DFT results

According to rev-vdW-DF2, gaseous Sn(C7H11N2)2 (C7H11N2 has SMILES CN(C)Cc1ccc[n-]1) (from the crystal with space group P21/c, 4 formula units per primitive cell) has a dipole moment μ of 2.52 D and an average Sn–N bond length of 2.388 Å.